When Cr at the Nb position (CrNb) in trigonal lithium metaniobate is calculated with HSE06 (remark: a charge may not be stable; this method missed its lab check on levels), the classical barrier to nonradiative capture (electron capture at charge -1) is 0.36 eV.